Computed values

Crystal  Space group  System  Functional  Remark  Result
ZrNiF6  Fm-3m, #225  -  hybrid DFT (HSE06)  -  frequency of the lowest Γ-point optical mode (negative values denote imaginary frequencies) 18.21 cm⁻¹
Au4Pt  I4/m, #87  -  hybrid DFT (HSE06)  -  calculated band-gap energy 0.0 eV
CrWV2Ta2  P4mm, #99  -  DFT-PBEsol  -  DOS within ~0.2 eV of E_F 1.117 states/eV per atom
Li2K2SeTe  P4mm, #99  +1.2% [110] uniaxial strain  PET-OMat-S (machine-learned potential)  -  frequency of the lowest Γ-point optical mode (negative values denote imaginary frequencies) 77.70 cm⁻¹
NiRhCaGe2  I-4m2, #119  constrained to the CaRhNiSi2 lattice  hybrid DFT (HSE06)  -  DOS within ~0.2 eV of E_F 0.436 states/eV per atom
CdAg2GeSeTe3  Cm, #8  +1% [100] uniaxial strain  Hartree-Fock  -  atomic volume 35 A^3/atom
CaHgAsCl  R-3m  -  DFT (LDA)  -  frequency of the lowest Γ-point optical mode (negative values denote imaginary frequencies) 35.39 cm⁻¹
PbSr3Se4  P4/mmm, #123  (001) in-plane biaxial strain of +0.5%  DFT (r2SCAN)  without LO-TO splitting  top zone-centre optical mode 160 cm⁻¹
GaAl3Mg2O8  Cm, #8  -  MACE-MPA-0 (machine-learned potential)  -  atomic volume 9 A^3/atom
In5Ga2P5As2  R3m  at 2 GPa  DFT-PBEsol  -  atomic volume 24 A^3/atom
PbLi2Se3  Imm2, #44  -  hybrid DFT (HSE06)  -  enthalpy of formation -0.8 eV/atom
Al4InAsPSb3  Cm, #8  -  r2SCAN-L  doubtful  harmonic mean of the directional hole effective masses 0.229 mₑ
Al3Fe2Mn  P4/mmm, #123  -  HLE17  -  magnetic moment per atom 1.2 μB per atom
K3H2Br  P-3m1, #164  -  SevenNet-0 (machine-learned potential)  -  stiffness matrix element C44 11.58 GPa; Poisson's ratio ν_H in the Hill approximation 0.233; polycrystalline P-wave velocity 3.763 km s⁻¹; transverse elastic wave velocity in the polycrystal 2.221 km s⁻¹; θ_D from elastic constants 241.1 K
MgAg2GeSe2Te2  C2, #5  -  DFT-PBEsol  -  frequency of the lowest Γ-point optical mode (negative values denote imaginary frequencies) 29.77 cm⁻¹
zinc blende beryllium telluride  -  -  DFT-PBEsol  -  atomic volume 22 A^3/atom
MgC2  C2/m  -  DD-r2SCANH  -  calculated band-gap energy 4.2 eV
BiCdLi  F-43m, #216  -  DFT (LDA)  -  calculated band-gap energy 0.0 eV
AlSc2N3  I4/mmm, #139  under an applied pressure of 1.5 GPa  DFT (r2SCAN)  -  atomic volume 10 A^3/atom
TiRh4Pt  F-43m  -  r2SCAN+rVV10  -  DOS within ~0.2 eV of E_F 1.454 states/eV per atom
Ni4RhFe  Amm2, #38  -  DFT-PBEsol  -  DOS within ~0.2 eV of E_F 0.993 states/eV per atom; spin polarisation near the Fermi level -53.17 %; polycrystalline shear modulus in the Voigt-Reuss-Hill approximation 93.47 GPa; Hill-averaged Young's modulus 247.1 GPa; maximum spin magnetic moment on a single atom 2.837 Bohr magnetons; Poisson's ratio ν_H in the Hill approximation 0.322
Zn2CdMgTe4  Amm2, #38  -  r2SCANh  -  calculated lowest direct bandgap 2.218 eV
Al2GaN3  Imm2, #44  constrained to the ScAl2N3 lattice  DFT-PBEsol  -  static dielectric constant ε_0 10
TiCu7  Fm-3m  -  MS-B86bl  -  DOS within ~0.2 eV of E_F 0.674 states/eV per atom; spin polarisation near the Fermi level 56.75 %; maximum spin magnetic moment on a single atom 0.665 Bohr magnetons